Calculated properties

monoclinic ScNbS$_{4}$ in C2/m, monoclinic | PBEsol (remark: doubtful: the gap is so narrow that the bands may be inverted) | direction-averaged hole mass m$_{h}$ (harmonic mean) 0.870 m_0
tetragonal Mg$_{2}$CuAlSe$_{4}$ in I$\bar{4}$2m, tetragonal | r2SCAN | direction-averaged hole mass m$_{h}$ (harmonic mean) 0.966 m_0
monoclinic K$_{2}$HgSiS$_{3}$Se in Cm, monoclinic | r2SCAN (remark: doubtful) | direction-averaged hole mass m$_{h}$ (harmonic mean) 1.349 m_0
monoclinic NaTl$_{2}$InBr$_{4}$ in P2/m, monoclinic | r2SCAN (remark: doubtful) | direction-averaged hole mass m$_{h}$ (harmonic mean) 0.339 m_0